First-principles data

MoF₅⁻ formation through loss of neutral SH in DEA to gaseous MoF₅(SH) by ωB97M-V//ωB97X-D3(BJ) (remark: not checked against measurements; far from the other functionals) → 0 K thermochemical threshold energy -2.32 eV